{"formula": "amorphous InGaZnO4 of low density (5.24 g/cm³)", "case": "Zn atom (bonded to 4 O at 1.90 to 2.10 Å), defect-free, quenched sample 8", "xc": "r²SCAN", "remark": "such values missed their lab check; a learned potential made the glass", "zinc-67 quadrupolar coupling C_Q [MHz]": -22.8, "asymmetry parameter η of the electric field gradient tensor": 0.40}